r2SCAN+rVV10 run on orthorhombic HfPbS3 in Pnma finished: theoretical density = 7.02 g/cm3, decomposition energy (negative if stable) = 38 meV/atom, cohesion energy = 5.14 eV per atom; vs lab value: density = 6.84 g/cm³ (orthorhombic, X-ray density)